First-principles data

With ωB97X-D3(BJ), we obtain for the gas-phase ligand exchange Mo(CH2CHCH2)Cp(CO)2 + BH3 → MoHCp(CO)2 + BH2CH2CHCH2 a reacting Mo-C bond length in reactant 1 of 2.20 angstrom, a Mo–C Mayer bond order in the first reactant (reacting bond) of 1.98, a first reactant's Hirshfeld charge on molybdenum of 0.38 e, a length of the reacting B–H bond in the second reactant of 1.20 angstrom, a Mayer bond index for the B-H bond that reacts in the second reactant of 0.98 and a Hirshfeld partial charge on the B atom of the second reactant of 0.18 e.
With r2SCAN meta-GGA, we obtain for an In atom (bonded to 5 O; 3.37 Å from the defect) at interstitial H (charge -1; as a hydroxyl; nearest metals Ga at 2.4 Å, In at 2.5 Å, Ga at 3.0 Å, In at 3.3 Å and Ga at 3.3 Å) in amorphous 1:2:1 indium-gallium-zinc oxide (remark: not checked against measurements; a learned potential made the glass; metals trap two of the electrons, and in HSE06 such forms are almost never as stable as charge +1; includes a lasting rearrangement of the glass; without the cell's charged background, about 0.2 eV higher per unit of positive charge; with the core hole its sign may differ) an In 1s BE shift (initial state only) vs. mean In BE of the defect-free film of -0.11 eV and an initial-state In 1s core-level shift (CLS) from the same atom's binding energy in the pristine structure of 0.06 eV.
Calculations on an O vacancy in amorphous In-Ga-Zn oxide (In:Ga:Zn = 2:1:2) (161-atom sample no. 3) with r²SCAN + transition-state theory (remark: a learned potential made the glass; not checked against measurements) yield an Arrhenius activation energy of the defect diffusivity (q = +2, 100–400 °C) of 1.31 eV and a log₁₀(D₀ / cm² s⁻¹) for charge state +2, 100–400 °C of -2.2.
With binary-encounter-Bethe (BEB) theory on Hartree-Fock orbitals with an ωB97M-V threshold, we obtain for gaseous RhO(OH) (name: hydroxooxorhodium) (remark: not checked against measurements; Hartree-Fock's electronic state may differ from DFT's) a Maxwellian EII rate coefficient at kT_e = 2 eV of 1.2e-16 m³/s, a Maxwellian EII rate coefficient at kT_e = 3 eV of 1.1e-15 m³/s, a Maxwellian EII rate coefficient at kT_e = 5 eV of 8e-15 m³/s and a Maxwellian EII rate coefficient at kT_e = 10 eV of 4.6e-14 m³/s.
With RPBE, we obtain for Ni_4 cluster on the clean NiAl(110) surface (lowest form found, unreacted with the surface) (remark: the same calculation in r2SCAN+rVV10 missed its lab check; a larger cell may hold a lower, longer shape) an average adatom–adatom binding energy per atom of the cluster, isolated-adatom reference (positive = attractive) of 0.25 eV, an E_detach (one atom to an isolated adatom) of 0.49 eV, a per-atom energy with the bulk metal as zero of 0.65 eV, an energy released per atom on forming the adsorbed cluster from free gas-phase atoms (positive if exothermic) of 3.49 eV and an E_frag (2 + 2 atoms, fragments adsorbed) of 0.71 eV.
Calculations on an O atom (bonded to 2 In and 2 Ga; to 2 In and 1 Ga without the defect; 2.92 Å from the defect) at an O vacancy holding one H (charge +1; as H on metal; the missing O was bonded to 3 In and 1 Ga; nearest metals Ga at 1.7 Å, In at 2.2 Å, In at 2.5 Å, Ga at 3.3 Å and In at 3.4 Å) in amorphous In-Ga-O with In:Ga = 3:1 with r2SCAN meta-GGA (remark: such values missed their lab check; a learned potential made the glass) yield a ¹⁷O quadrupole coupling C_Q (eQV_zz/h) of 2.71 MHz and an EFG tensor asymmetry of 0.59.
With r²SCAN+rVV10, we obtain for CO2 on an initially clean, non-crystalline InGaZnO4 surface (coverage 0.86 per nm², intact) (remark: one small patch, and a learned potential made the glass; a bond of the surface opens) a deformation energy of the surface of 3.80 eV, an adsorbate distortion energy of 3.40 eV, an adsorbate-surface interaction energy relative to the deformed fragments of -8.54 eV, a dispersion component of the adsorption energy from the nonlocal correlation functional of -0.18 eV, a change in zero-point energy upon adsorption of 0.08 eV and a top harmonic vibrational wavenumber of the adsorbate of 1492 1/cm.
With r²SCAN+rVV10, we obtain for one H2O molecule in regular-density glassy SiO2 (structure created by bond switching) (at one cell's lowest site, centred 2.93 Å from the nearest atom of the undisturbed glass, closest contact H to O 2.04 Å, at rest) (remark: the glass is a bond-switching model) a harmonic wavenumber ν̃ of the 7th highest guest mode in a rigid glass matrix of 160 1/cm, a harmonic wavenumber ν̃ of the 8th highest guest mode in a rigid glass matrix of 130 1/cm and a harmonic wavenumber ν̃ of the 9th highest guest mode in a rigid glass matrix of 90 1/cm.
Calculations on the dissociation of adsorbed CH2NH2 into adsorbed CH2 and NH2 on the Si-terminated C54 TiSi2(111) surface with RPBE//rev-vdW-DF2 (remark: not checked against measurements) yield an energy of reaction with all species adsorbed separately of -0.38 eV.
With TASK on r²SCAN geometries, we obtain for Ge:P (Fd-3m, 3.12 at.% substitutional, N_P = 1.4×10²¹ cm⁻³) (periodic array of neutral dopants, at the undoped r2SCAN lattice, no spin-orbit coupling, conduction band edge taken at L) (remark: the same calculation in HSE06 missed its lab check; the sampled k-points may miss some valleys) a shift of the absorption edge to higher energy in the dopant-free host with the same number of extra electrons in jellium of 0.659 eV, an electron effective mass from the plasma frequency (undoped host in jellium, same n) of 0.193 m_e and an unscreened ħω_p (undoped host, same electron count, jellium background) of 3.12 eV.
With LAK on r²SCAN geometries, we obtain for a Ga atom (bonded to 4 O; 3.74 Å from the defect) at an O vacancy (charge +2; the missing O was bonded to 1 In and 3 Zn; nearest metals Zn at 2.2 Å, In at 2.3 Å, Zn at 2.5 Å, Zn at 2.5 Å and Zn at 3.4 Å) in amorphous In-Ga-Zn oxide (In:Ga:Zn = 3:1:2) (remark: such values missed their lab check; a learned potential made the glass) a C_Q(⁷¹Ga) of 16.5 MHz.
With RPBE on r²SCAN geometries, we obtain for an Rh atom occupying an Ta site in amorphous Ta4N (mean over sites) (remark: not checked against measurements; a learned potential made the glass; sites were chosen for an easy hop of the host's atom) a binding energy to a neighboring Ta vacancy (positive = attractive) of -0.05 eV, an activation barrier for a jump into an adjacent vacant Ta site of 1.28 eV and a difference in vacancy-mediated diffusion activation energy from Ta self-diffusion, taken as barrier difference less vacancy binding energy of 0.43 eV.
With scalar-relativistic CCSD(T), we obtain for an isolated neutral Sc–Tc atom pair (lowest electronic state found, relative to the separate atoms) (remark: not checked against measurements) a two-body interaction energy at 0.4 Å separation of 2948.7 eV, a two-body interaction energy at 0.45 Å separation of 2117.7 eV, a two-body interaction energy at 0.5 Å separation of 1559.0 eV, a two-body interaction energy at 0.6 Å separation of 892.0 eV, a two-body interaction energy at 0.7 Å separation of 524.7 eV and a two-body interaction energy at 0.8 Å separation of 302.0 eV.
Calculations on hexagonal RhB (r2SCAN structure) with r²SCAN+SOC + Boltzmann transport with a constant mean free path (remark: the same calculation in r2SCAN missed its lab check; a component's sign depends on the scattering that is assumed) yield an initial slope dρ_H/dB of the ordinary Hall resistivity for B ∥ a at 295 K (negative if electron-like) of 1.44 ×10⁻¹⁰ m³/C, an ordinary Hall coefficient R0 in the low-field limit (T = 295 K, H ∥ c, negative for electrons) of 0.566 ×10⁻¹⁰ m³/C and a directionally averaged low-field Hall coefficient R0 at T = 295 K of 1.15 ×10⁻¹⁰ m³/C.
With rev-vdW-DF2, we obtain for CH3Cl on the Ni/Si-terminated NiSi(010) surface (b < a < c setting) (remark: this method missed its lab check) an adsorbate binding energy (negative = attractive) of -0.38 eV and a formation energy E_f with respect to gaseous CH4, HCl and H2 of 0.47 eV.
Calculations on gaseous CH3NCHC(CH2)OH (10 Pa in 100 Pa of N2) with unimolecular rate theory on CCSD(T)//PBE0-D3(BJ) (remark: the same calculation in ωB97M-V missed its lab check on main-group rates; faster routes may be missing) yield a log10 of the upper-bound overall first-order rate of one-step unimolecular decomposition in s⁻¹ at 100 °C of -27.3, a log10 of the upper-bound overall first-order rate of one-step unimolecular decomposition in s⁻¹ at 200 °C of -17.5, a log10 of the upper-bound overall first-order rate of one-step unimolecular decomposition in s⁻¹ at 300 °C of -11.1, a log10 of the upper-bound overall first-order rate of one-step unimolecular decomposition in s⁻¹ at 400 °C of -6.6 and a T(k_tot,upper = 0.01 s⁻¹) for one-step unimolecular decomposition of 545 °C.
Calculations on an Cu atom occupying an Ta site in amorphous Ta36Si14N50 (mean over sites) with r2SCAN meta-GGA (remark: not checked against measurements; a learned potential made the glass; some hops don't start from their lowest state; the glass settled further at some sites; only 1 site gave a value; sites were chosen for an easy hop of the host's atom) yield an activation barrier for a jump into an adjacent vacant Ta site of 0.08 eV.
Calculations on tricarbonyl(trimethylenemethane)ruthenium adsorbed on a full inhibitor layer of aniline (bound by aniline → C6H6N* + ½ H2; 2.0 per nm²), less one molecule per cell, on Co(0001) (clean surface) (1.47 nm² cell) with rev-vdW-DF2//r²SCAN+rVV10 (remark: not checked against measurements) yield an E_ads of the molecule (negative = bound) of -0.56 eV.
Calculations on the prereactive complex in the gas-phase abstraction reaction of H atoms with TiCl4 forming TiCl3 and HCl (doublet) with ωB97M-V//ωB97X-D3(BJ) (remark: not checked against measurements) yield a ΔH_298 with respect to the isolated reactants of 1.4 kJ mol⁻¹.
Calculations on Co(CH2CHCH2)(CO)3 adsorbed on CoSi(100) exposing both Co and Si atoms with optB88-vdW//rev-vdW-DF2 (remark: the same calculation in rev-vdW-DF2 missed its lab check; some starts fell apart, so it may be short-lived) yield an adsorbate binding energy (negative = attractive) of -1.94 eV and an E_form using solid Co and CH4, H2O and H2 gases as references of 6.79 eV.
With PBEsol (partly with r²SCAN force constants) + T-matrix and Boltzmann transport, we obtain for Se substituting for Ge in zinc-blende Ge0.5Si0.5 (space group F-43m) (ordered model, charge +2, no free-carrier scattering) (remark: the same calculation in r2SCAN missed its lab check on dopants that give free carriers; from a small supercell, whose images affect the defect strongly; the real, disordered material conducts heat much less well) a defect density threshold for 10% suppression of κph at T = 300 K of 3.5e+19 cm⁻³ and a defect density threshold for 50% suppression of κph at T = 300 K of 4.6e+20 cm⁻³.
With r²SCAN+rVV10//rev-vdW-DF2, we obtain for the reaction Rh(CH2CHCH2)* → Rh* + CH2CHCH2* on Si-terminated MnP-type RhSi(011) (axes b < a < c) (remark: this method puts whole depositions too far uphill) an energy of reaction with all species adsorbed separately of 0.86 eV.
With LAK + defect scattering theory, we obtain for substitutional H (H_Ru) in the off-centre configuration in Ru (space group P6_3/mmc) a Δρ0,avg/c in the dilute limit of 7.25 μΩ cm per at.%.
With r2SCAN meta-GGA, we obtain for Si-site-doped SiGe (F-43m) with 8.7×10²⁰ In atoms per cm³ (3.7% of that sublattice) (ordered alloy, periodic array of neutral dopants, at the undoped r2SCAN lattice, no spin-orbit coupling) (remark: the same calculation in HSE06 missed its lab check) a rigid-band optical mass of the undoped host at the same hole density of 0.325 m_e and an unscreened free-carrier plasma energy from rigid emptying of the undoped host's valence bands to the same hole concentration of 1.92 eV.